DFT results

formula  symmetry  case  functional  remark  result
Co1 Ge2 Ru1 Sr1  I4̄m2, tetragonal  Ir_Co defect, 1 in 5  HSE06 hybrid DFT  -  DOS near EF (about ±0.4 eV) 0.316 states/eV per atom
Ga4 La2 Sc1 Zn3  C222, orthorhombic  Ag_Zn defect (4-fold site), 1 in 9  r2SCAN meta-GGA  -  DOS near EF (about ±0.4 eV) 0.415 states/eV per atom
Sc5 Si3  P6₃/mcm, hexagonal  W_Sc defect (15-fold site), 1 in 30  r²SCAN+SOC  doubtful: it includes the strain energy of another functional's geometry  substitutional energy 1.98 eV
Ba2 La1 O6 Sb1  C2/m, monoclinic  Ge_Sb defect, 1 in 4  r2SCAN meta-GGA  -  a 10.51 angstrom; length of lattice vector b 6.062 angstrom; c lattice constant 6.132 angstrom; avg. dopant–NN distance (6 neighbors) 1.923 angstrom; volume change per atom -1.214 %
In3AlP4  R-3m  (11-20) surface, 5.7 Å film  HSE06 hybrid DFT  -  DOS near EF (about ±0.2 eV) 0.345 states/eV per atom
ordered Hf₀.₇₅Ti₀.₂₅Se₂  R3̄m, rhombohedral  -  HSE06+D3  -  a 7.384 angstrom; c lattice constant 19.41 angstrom; density ρ 6.605 g cm⁻³; mean nearest-neighbor separation 2.605 angstrom; mean separation ⟨d⟩ between hafnium and its 6 closest neighbors 2.651 angstrom
Fe1 Ga8 Ir4 Mn1  C2/m, monoclinic  -  DFT (PBEsol)  -  ΔEf -0.36 eV/atom
Zn2SiF8  C2/m  -  HISS  -  calculated minimum direct energy gap 9.005 eV
α-Ti  -  Sr_Ti defect, 5.56% Sr  rev-vdW-DF2  -  DOS near EF (about ±0.4 eV) 1.342 states/eV per atom
Co2 Ge2 Pd1 Pt1  P4mm, tetragonal  neutral Co_Pd defect, 24-atom cell  r2SCAN meta-GGA  -  DOS near EF (about ±0.4 eV) 0.509 states/eV per atom; spin polarisation near the Fermi level -51.58 %; total spin moment ms of the cell 8.44 μ_B; maximum local spin moment 1.498 μ_B
CaCu2GeS4  I-42m  (100) surface, 5.8 Å film  r²SCAN+rVV10  -  γ_surf 0.76 J m-2
ordered InAs₀.₂₅Sb₀.₇₅  C2/m, monoclinic  (010) facet, 10.4 Å film  DFT-LDA  doubtful: it includes the strain energy of another functional's geometry  γ_surf 0.60 J m-2